Relaxed structures from a DFT study of TaAl3 (I4/mmm); D022 structure, under a constant hydrostatic tension of 2 GPa, in tension along [001]

They can include metastable forms, forms that only their symmetry keeps from distorting, and reference structures, such as a clean host or a free molecule. Many lattices were held, and may come from another functional.

The crystal (TaAl3), relaxed in r2SCAN with its tensile strain held at 1% and its other strains free, under a hydrostatic tension of 2 GPa:
{"group": "I4/mmm", "cell": {"a": 3.845, "c": 8.623}, "sites": [["Al", "2b", 0, 0, 0.5], ["Al", "4d", 0, 0.5, 0.25], ["Ta", "2a", 0, 0, 0]]}

The crystal (TaAl3), relaxed in r2SCAN with its tensile strain held at 2.5% and its other strains free, under a hydrostatic tension of 2 GPa:
{"group": "I4/mmm", "cell": {"a": 3.838, "c": 8.751}, "sites": [["Al", "2b", 0, 0, 0.5], ["Al", "4d", 0, 0.5, 0.25], ["Ta", "2a", 0, 0, 0]]}

The crystal (TaAl3), relaxed in r2SCAN with its tensile strain held at 5% and its other strains free, under a hydrostatic tension of 2 GPa:
{"group": "I4/mmm", "cell": {"a": 3.827, "c": 8.965}, "sites": [["Al", "2b", 0, 0, 0.5], ["Al", "4d", 0, 0.5, 0.25], ["Ta", "2a", 0, 0, 0]]}

The crystal (TaAl3), relaxed in r2SCAN with its tensile strain held at 7.5% and its other strains free, under a hydrostatic tension of 2 GPa:
{"group": "I4/mmm", "cell": {"a": 3.819, "c": 9.178}, "sites": [["Al", "2b", 0, 0, 0.5], ["Al", "4d", 0, 0.5, 0.25], ["Ta", "2a", 0, 0, 0]]}

The crystal (TaAl3), relaxed in r2SCAN with its tensile strain held at 10% and its other strains free, under a hydrostatic tension of 2 GPa:
{"group": "I4/mmm", "cell": {"a": 3.813, "c": 9.391}, "sites": [["Al", "2b", 0, 0, 0.5], ["Al", "4d", 0, 0.5, 0.25], ["Ta", "2a", 0, 0, 0]]}

The crystal (TaAl3), relaxed in r2SCAN with its tensile strain held at 12.5% and its other strains free, under a hydrostatic tension of 2 GPa:
{"group": "I4/mmm", "cell": {"a": 3.808, "c": 9.605}, "sites": [["Al", "2b", 0, 0, 0.5], ["Al", "4d", 0, 0.5, 0.25], ["Ta", "2a", 0, 0, 0]]}

The crystal (TaAl3), relaxed in r2SCAN with its tensile strain held at 15% and its other strains free, under a hydrostatic tension of 2 GPa:
{"group": "I4/mmm", "cell": {"a": 3.804, "c": 9.818}, "sites": [["Al", "2b", 0, 0, 0.5], ["Al", "4d", 0, 0.5, 0.25], ["Ta", "2a", 0, 0, 0]]}

The crystal (TaAl3), relaxed in r2SCAN with its tensile strain held at 17.5% and its other strains free, under a hydrostatic tension of 2 GPa:
{"group": "I4/mmm", "cell": {"a": 3.799, "c": 10.032}, "sites": [["Al", "2b", 0, 0, 0.5], ["Al", "4d", 0, 0.5, 0.25], ["Ta", "2a", 0, 0, 0]]}

The crystal (TaAl3), relaxed in r2SCAN with its tensile strain held at 20% and its other strains free, under a hydrostatic tension of 2 GPa:
{"group": "I4/mmm", "cell": {"a": 3.795, "c": 10.245}, "sites": [["Al", "2b", 0, 0, 0.5], ["Al", "4d", 0, 0.5, 0.25], ["Ta", "2a", 0, 0, 0]]}

The crystal (TaAl3), relaxed in r2SCAN with its tensile strain held at 22.5% and its other strains free, under a hydrostatic tension of 2 GPa:
{"group": "I4/mmm", "cell": {"a": 3.791, "c": 10.459}, "sites": [["Al", "2b", 0, 0, 0.5], ["Al", "4d", 0, 0.5, 0.25], ["Ta", "2a", 0, 0, 0]]}

The crystal (TaAl3), relaxed in r2SCAN with its tensile strain held at 27.5% and its other strains free, under a hydrostatic tension of 2 GPa:
{"group": "I4/mmm", "cell": {"a": 3.785, "c": 10.886}, "sites": [["Al", "2b", 0, 0, 0.5], ["Al", "4d", 0, 0.5, 0.25], ["Ta", "2a", 0, 0, 0]]}

The crystal (TaAl3), relaxed in r2SCAN with its tensile strain held at 30% and its other strains free, under a hydrostatic tension of 2 GPa:
{"group": "I4/mmm", "cell": {"a": 3.782, "c": 11.099}, "sites": [["Al", "2b", 0, 0, 0.5], ["Al", "4d", 0, 0.5, 0.25], ["Ta", "2a", 0, 0, 0]]}

The crystal (TaAl3), relaxed in r2SCAN with its tensile strain held at 25% and its other strains free, under a hydrostatic tension of 2 GPa:
{"group": "I4/mmm", "cell": {"a": 3.788, "c": 10.672}, "sites": [["Al", "2b", 0, 0, 0.5], ["Al", "4d", 0, 0.5, 0.25], ["Ta", "2a", 0, 0, 0]]}

The crystal (TaAl3), relaxed in PBEsol with its tensile strain held at 1% and its other strains free, under a hydrostatic tension of 2 GPa:
{"group": "I4/mmm", "cell": {"a": 3.843, "c": 8.632}, "sites": [["Al", "2b", 0, 0, 0.5], ["Al", "4d", 0, 0.5, 0.25], ["Ta", "2a", 0, 0, 0]]}

The crystal (TaAl3), relaxed in PBEsol with its tensile strain held at 2.5% and its other strains free, under a hydrostatic tension of 2 GPa:
{"group": "I4/mmm", "cell": {"a": 3.836, "c": 8.761}, "sites": [["Al", "2b", 0, 0, 0.5], ["Al", "4d", 0, 0.5, 0.25], ["Ta", "2a", 0, 0, 0]]}

The crystal (TaAl3), relaxed in PBEsol with its tensile strain held at 5% and its other strains free, under a hydrostatic tension of 2 GPa:
{"group": "I4/mmm", "cell": {"a": 3.825, "c": 8.974}, "sites": [["Al", "2b", 0, 0, 0.5], ["Al", "4d", 0, 0.5, 0.25], ["Ta", "2a", 0, 0, 0]]}

The crystal (TaAl3), relaxed in PBEsol with its tensile strain held at 7.5% and its other strains free, under a hydrostatic tension of 2 GPa:
{"group": "I4/mmm", "cell": {"a": 3.817, "c": 9.188}, "sites": [["Al", "2b", 0, 0, 0.5], ["Al", "4d", 0, 0.5, 0.25], ["Ta", "2a", 0, 0, 0]]}

The crystal (TaAl3), relaxed in PBEsol with its tensile strain held at 10% and its other strains free, under a hydrostatic tension of 2 GPa:
{"group": "I4/mmm", "cell": {"a": 3.811, "c": 9.402}, "sites": [["Al", "2b", 0, 0, 0.5], ["Al", "4d", 0, 0.5, 0.25], ["Ta", "2a", 0, 0, 0]]}

The crystal (TaAl3), relaxed in PBEsol with its tensile strain held at 12.5% and its other strains free, under a hydrostatic tension of 2 GPa:
{"group": "I4/mmm", "cell": {"a": 3.806, "c": 9.615}, "sites": [["Al", "2b", 0, 0, 0.5], ["Al", "4d", 0, 0.5, 0.25], ["Ta", "2a", 0, 0, 0]]}

The crystal (TaAl3), relaxed in PBEsol with its tensile strain held at 15% and its other strains free, under a hydrostatic tension of 2 GPa:
{"group": "I4/mmm", "cell": {"a": 3.801, "c": 9.829}, "sites": [["Al", "2b", 0, 0, 0.5], ["Al", "4d", 0, 0.5, 0.25], ["Ta", "2a", 0, 0, 0]]}

The crystal (TaAl3), relaxed in PBEsol with its tensile strain held at 17.5% and its other strains free, under a hydrostatic tension of 2 GPa:
{"group": "I4/mmm", "cell": {"a": 3.796, "c": 10.043}, "sites": [["Al", "2b", 0, 0, 0.5], ["Al", "4d", 0, 0.5, 0.25], ["Ta", "2a", 0, 0, 0]]}

The crystal (TaAl3), relaxed in PBEsol with its tensile strain held at 20% and its other strains free, under a hydrostatic tension of 2 GPa:
{"group": "I4/mmm", "cell": {"a": 3.793, "c": 10.256}, "sites": [["Al", "2b", 0, 0, 0.5], ["Al", "4d", 0, 0.5, 0.25], ["Ta", "2a", 0, 0, 0]]}

The crystal (TaAl3), relaxed in PBEsol with its tensile strain held at 22.5% and its other strains free, under a hydrostatic tension of 2 GPa:
{"group": "I4/mmm", "cell": {"a": 3.789, "c": 10.47}, "sites": [["Al", "2b", 0, 0, 0.5], ["Al", "4d", 0, 0.5, 0.25], ["Ta", "2a", 0, 0, 0]]}

The crystal (TaAl3), relaxed in PBEsol with its tensile strain held at 27.5% and its other strains free, under a hydrostatic tension of 2 GPa:
{"group": "I4/mmm", "cell": {"a": 3.783, "c": 10.897}, "sites": [["Al", "2b", 0, 0, 0.5], ["Al", "4d", 0, 0.5, 0.25], ["Ta", "2a", 0, 0, 0]]}

The crystal (TaAl3), relaxed in PBEsol with its tensile strain held at 30% and its other strains free, under a hydrostatic tension of 2 GPa:
{"group": "I4/mmm", "cell": {"a": 3.78, "c": 11.111}, "sites": [["Al", "2b", 0, 0, 0.5], ["Al", "4d", 0, 0.5, 0.25], ["Ta", "2a", 0, 0, 0]]}

The crystal (TaAl3), relaxed in PBEsol with its tensile strain held at 25% and its other strains free, under a hydrostatic tension of 2 GPa:
{"group": "I4/mmm", "cell": {"a": 3.786, "c": 10.684}, "sites": [["Al", "2b", 0, 0, 0.5], ["Al", "4d", 0, 0.5, 0.25], ["Ta", "2a", 0, 0, 0]]}

The crystal (TaAl3), relaxed in RPBE with its tensile strain held at 1% and its other strains free, under a hydrostatic tension of 2 GPa:
{"group": "I4/mmm", "cell": {"a": 3.897, "c": 8.745}, "sites": [["Al", "2b", 0, 0, 0.5], ["Al", "4d", 0, 0.5, 0.25], ["Ta", "2a", 0, 0, 0]]}

The crystal (TaAl3), relaxed in RPBE with its tensile strain held at 2.5% and its other strains free, under a hydrostatic tension of 2 GPa:
{"group": "I4/mmm", "cell": {"a": 3.889, "c": 8.875}, "sites": [["Al", "2b", 0, 0, 0.5], ["Al", "4d", 0, 0.5, 0.25], ["Ta", "2a", 0, 0, 0]]}

The crystal (TaAl3), relaxed in RPBE with its tensile strain held at 5% and its other strains free, under a hydrostatic tension of 2 GPa:
{"group": "I4/mmm", "cell": {"a": 3.878, "c": 9.091}, "sites": [["Al", "2b", 0, 0, 0.5], ["Al", "4d", 0, 0.5, 0.25], ["Ta", "2a", 0, 0, 0]]}

The crystal (TaAl3), relaxed in RPBE with its tensile strain held at 7.5% and its other strains free, under a hydrostatic tension of 2 GPa:
{"group": "I4/mmm", "cell": {"a": 3.871, "c": 9.307}, "sites": [["Al", "2b", 0, 0, 0.5], ["Al", "4d", 0, 0.5, 0.25], ["Ta", "2a", 0, 0, 0]]}

The crystal (TaAl3), relaxed in RPBE with its tensile strain held at 10% and its other strains free, under a hydrostatic tension of 2 GPa:
{"group": "I4/mmm", "cell": {"a": 3.864, "c": 9.524}, "sites": [["Al", "2b", 0, 0, 0.5], ["Al", "4d", 0, 0.5, 0.25], ["Ta", "2a", 0, 0, 0]]}

The crystal (TaAl3), relaxed in RPBE with its tensile strain held at 12.5% and its other strains free, under a hydrostatic tension of 2 GPa:
{"group": "I4/mmm", "cell": {"a": 3.859, "c": 9.74}, "sites": [["Al", "2b", 0, 0, 0.5], ["Al", "4d", 0, 0.5, 0.25], ["Ta", "2a", 0, 0, 0]]}

The crystal (TaAl3), relaxed in RPBE with its tensile strain held at 15% and its other strains free, under a hydrostatic tension of 2 GPa:
{"group": "I4/mmm", "cell": {"a": 3.854, "c": 9.957}, "sites": [["Al", "2b", 0, 0, 0.5], ["Al", "4d", 0, 0.5, 0.25], ["Ta", "2a", 0, 0, 0]]}

The crystal (TaAl3), relaxed in RPBE with its tensile strain held at 17.5% and its other strains free, under a hydrostatic tension of 2 GPa:
{"group": "I4/mmm", "cell": {"a": 3.85, "c": 10.173}, "sites": [["Al", "2b", 0, 0, 0.5], ["Al", "4d", 0, 0.5, 0.25], ["Ta", "2a", 0, 0, 0]]}

The crystal (TaAl3), relaxed in RPBE with its tensile strain held at 20% and its other strains free, under a hydrostatic tension of 2 GPa:
{"group": "I4/mmm", "cell": {"a": 3.846, "c": 10.39}, "sites": [["Al", "2b", 0, 0, 0.5], ["Al", "4d", 0, 0.5, 0.25], ["Ta", "2a", 0, 0, 0]]}

The crystal (TaAl3), relaxed in RPBE with its tensile strain held at 25% and its other strains free, under a hydrostatic tension of 2 GPa:
{"group": "I4/mmm", "cell": {"a": 3.839, "c": 10.823}, "sites": [["Al", "2b", 0, 0, 0.5], ["Al", "4d", 0, 0.5, 0.25], ["Ta", "2a", 0, 0, 0]]}

The crystal (TaAl3), relaxed in RPBE with its tensile strain held at 27.5% and its other strains free, under a hydrostatic tension of 2 GPa:
{"group": "I4/mmm", "cell": {"a": 3.836, "c": 11.039}, "sites": [["Al", "2b", 0, 0, 0.5], ["Al", "4d", 0, 0.5, 0.25], ["Ta", "2a", 0, 0, 0]]}

The crystal (TaAl3), relaxed in RPBE with its tensile strain held at 30% and its other strains free, under a hydrostatic tension of 2 GPa:
{"group": "I4/mmm", "cell": {"a": 3.832, "c": 11.256}, "sites": [["Al", "2b", 0, 0, 0.5], ["Al", "4d", 0, 0.5, 0.25], ["Ta", "2a", 0, 0, 0]]}

The crystal (TaAl3), relaxed in RPBE with its tensile strain held at 22.5% and its other strains free, under a hydrostatic tension of 2 GPa:
{"group": "I4/mmm", "cell": {"a": 3.842, "c": 10.606}, "sites": [["Al", "2b", 0, 0, 0.5], ["Al", "4d", 0, 0.5, 0.25], ["Ta", "2a", 0, 0, 0]]}
